Computed values

Calculations on an O vacancy close to the SiO<sub>2</sub>/Si<sub>0.25</sub>Ge<sub>0.75</sub>(001) interface, with unstrained Si<sub>0.25</sub>Ge<sub>0.75</sub> (1.5 Å from interface 1 in a-SiO<sub>2</sub>, coordinated by 2 Si) with HSE06 hybrid DFT (remark: one site in one model; one charge is only metastable; not converged with the cell's size; this method missed its lab check) yield a transition level above valence band of Si0.25Ge0.75 (+2/+1) of -0.45 eV, a transition level below conduction band of Si0.25Ge0.75 (+2/+1) of 1.28 eV, a transition level above valence band of amorphous SiO2 (+2/+1) of 3.90 eV, a transition level below conduction band of amorphous SiO2 (+2/+1) of 3.57 eV, a transition level above valence band of Si0.25Ge0.75 (+2/0) of -1.19 eV and a transition level below conduction band of Si0.25Ge0.75 (+2/0) of 2.02 eV.